{"compound": "H-Ge(111) surface with each top Ge atom singly terminated", "system": "etch step (*Ge)SiH3 + HCl(g) → *GeH + SiH3Cl(g) (HCl breaking the last Si-Ge back bond), cell area 1.25 nm²", "method": "r2SCAN+rVV10", "length of the new Ge-H bond in the product [Å]": 1.54}